DFT results

| Compound | Space group | System | Functional | Remark | Result | observed |
|---|---|---|---|---|---|---|
| (010)-oriented Co3Fe2Si surface | Cmmm, #65 | - | DFT (r2SCAN) | - | E_surf 2.2 J/m² | - |
| roquesite (InCuS2) | - | - | r²SCAN+rVV10 | - | ρ 4.81 g/cc; ΔE vs. competing phases -33 meV atom⁻¹; cohesive energy (E_coh) 3.87 eV per atom | density = 4.75 g/cm³ (chalcopyrite) |
| ZrSi2 | Cmcm | (010) surface | DFT (r2SCAN) | - | work function Φ 4.2 eV | ZrSi2 (Cmcm): work function = 3.95 eV |
| (12-32)-oriented Co12Mn5Y2 surface | R-3m, #166 | - | DFT (r2SCAN) | - | E_surf 1.9 J/m² | - |
| Hg3Tl2Te4 | C2/c, #15 | - | DFT (r2SCAN) | - | high-frequency dielectric constant ε∞ (r2SCAN) 12.97 | - |
| AlB2-type YB2 | - | - | anisotropic Eliashberg theory in r²SCAN | - | anisotropic Eliashberg Tc (r2SCAN, with any spin-orbit correction) 1.1 K | - |
| ilmenite-type VCuO3 | R-3, #148 | - | Boltzmann equation in r²SCAN+U | - | coherence fraction κC/κL at room temperature (r2SCAN+U, BTE) 15.00 %; lattice thermal conductivity anisotropy κ_max/κ_min at room temperature (r2SCAN+U, BTE) 1.90; smallest principal value of the lattice thermal conductivity tensor at room temperature from the Boltzmann transport equation with r²SCAN+U 2.20 W/mK; r2SCAN+U BTE mode-averaged phonon linewidth normalized by frequency at room temperature 4.70 %; average lattice thermal conductivity at room temperature (r2SCAN+U) 3.50 W/mK | - |
| Sr3Ge2O7 | I4/mmm, #139 | - | r²SCAN+rVV10 | - | volume per atom 12 Å3/atom | - |
| ordered inverse spinel TiZn2O4 | - | - | DFT (r2SCAN) | - | high-frequency dielectric constant ε∞ (r2SCAN) 4.85 | - |
| Hf2TiCo2Si3 | Cmcm | - | DFT (r2SCAN) | - | formation energy -0.8 eV per atom | - |
| Sc2SiTe | I41/amd | temperature: 300 | Boltzmann equation in r²SCAN | without scattering by electrons; metallic, and in good metals electrons carry most of the heat; the lattice part leaves out scattering by electrons, so may be too high | direction-averaged lattice contribution to the thermal conductivity at room temperature from Boltzmann transport theory at the r2SCAN level 10.69 W/mK; worst-direction phonon thermal conductivity kph at room temperature (Boltzmann transport, r2SCAN) 7.28 W/mK; κL,max/κL,min at room temperature (r2SCAN, BTE) 1.70 | - |
| PtPr | Cmcm, #63 | - | DFT (r2SCAN) | 4f levels left out | calculated electronic band gap 0.0 eV | - |
| Mo3W | Fm-3m, #225 | - | DFT (r2SCAN) | - | formation energy 0.0 eV per atom | - |
| Al2GeTe | I-42d, #122 | anion: Te | r²SCAN+rVV10 | - | reaction energy for hydrolysis to H2Te -1.22 eV per H₂O | - |
| Ba3RhC3N3 | P63/m, #176 | - | derived from AMSET without the carriers' screening of phonons (r²SCAN's bands fitted to HSE06's, with spin-orbit coupling), and from the phonons' Boltzmann equation (r²SCAN) | - | figure of merit zT at 600 K and optimal hole doping, with κl scaled from its 300 K value 0.29 | - |
| MnP-type PdGe | - | - | r²SCAN+rVV10 | - | ρ0λ 15.6 10⁻¹⁶ Ω m²; best-axis ρλ product 13.4 10⁻¹⁶ Ω m²; ρλ figure of merit along the least favorable axis 20.0 10⁻¹⁶ Ω m²; current spin polarisation (positive for majority spin) 0.00 % | - |
| (130)-oriented TlTi3N surface | Cmcm, #63 | - | DFT (r2SCAN) | - | work function Φ 3.9 eV | - |
| AlSiCN | P3m1, #156 | - | phonons at Γ and the response to a field (r²SCAN) | - | low-frequency dielectric constant used as input to AMSET 9.4; effective polar optical phonon energy ħω_po 114 meV | - |
| In2SiO5 | Pnnm, #58 | - | PBE0 | without LO-TO splitting | ω_max(Γ) 1004 1/cm | - |
| ZrCu2Te3 | C2/m, #12 | - | r²SCAN+rVV10 | - | visible light transmittance of a film 10 nm thick 33 %; −Re(ε)/Im(ε) at a wavelength of 633 nm 0.00; spectral reflectance at 633 nm 40 %; variation of reflectance R with polarisation at 633 nm 3 points | - |
| MoLa2N3 | Immm, #71 | - | DFT (r2SCAN) | - | variation of reflectance R with polarisation at 633 nm 18 points; mean imaginary relative permittivity ε″ due to interband transitions in the 800–2500 nm range 6.6; average C_abs/V of a small sphere in water (λ = 700–1350 nm) 6.2 μm² per μm³; average C_abs/V of a small sphere in water (λ = 400–700 nm) 20.4 μm² per μm³ | - |
| Sr4As2O | I4/mmm, #139 | - | r²SCAN+rVV10 | - | net magnetization 0.0 μ_B/atom | - |
| Al7ScN8 | Cm, #8 | - | a calculation of effective masses (r²SCAN on HSE06's structure, without spin-orbit coupling) | - | splitting between the spin-up and spin-down valence band maxima 0.00 eV | - |
| Y4C5 | Pbam, #55 | - | r²SCAN, for the best-conducting or the mean polarisation | above a zero of ε1 at 1.51 eV that is too damped to count | lowest plasmon energy for the most conductive or the average polarisation 12.60 eV | - |
| SnLuSbO6 | P312, #149 | - | DFT (PBEsol) | - | bulk modulus 156 GPa | - |
| TaTi7C8 | Fm-3m, #225 | - | DFT (r2SCAN) | - | net magnetization 0.0 μ_B/atom | - |
| orthorhombic SnZnN2 | Pna21, #33 | - | HSEsol | - | calculated electronic band gap 1.4 eV | - |
| (001)-oriented Ga3RuZr2 surface | Cm, #8 | - | DFT (r2SCAN) | - | E_surf 1.6 J/m² | - |
| LiRbSe | P4/nmm, #129 | - | r²SCAN+rVV10 | - | shear modulus μ 14 GPa; Young's modulus E 36 GPa | - |
| YFe2SiC | Cmcm | - | DFT (r2SCAN) | - | net magnetization 0.0 μ_B/atom | - |
| CuBa2F6 | Cmce, #64 | - | r²SCAN+U | - | ρ 5.51 g/cc; ΔE vs. competing phases -12 meV atom⁻¹ | - |
| Zn3CdS4 | I-42m, #121 | temperature: 300, mass of: Cd, mass: 65.4 | Boltzmann equation in r²SCAN, with Cd's mass set to 65.4 | - | orientation-averaged phonon thermal conductivity at room temperature from the Boltzmann transport equation using r²SCAN and a modified mass for one element 20.75 W/mK; largest principal value of the r2SCAN BTE lattice thermal conductivity tensor at room temperature with the mass of one element artificially altered 20.93 W/mK; κ_lat along the lowest-conductivity axis (T = 300 K, BTE, r²SCAN, mass of one atomic species changed) 20.39 W/mK; κL,max/κL,min at room temperature (r²SCAN, BTE, mass of one element modified) 1.03; isotopically pure average lattice thermal conductivity at room temperature (r2SCAN, BTE, one element's mass changed) 21.90 W/mK; mean phonon Γ/ω at room temperature (r2SCAN BTE, atomic mass of one species altered) 1.77 % | - |